Task: estimate the HSE06 result for vanadium replacing La in hexagonal La2O3 (μ_tot(q = 0) = 2 μB, μ_tot(q = -1) = 3 μB) (remark: such energies were too low in their lab check).
Answer: vertical photoionization energy (electron release from charge -1) 3.12 eV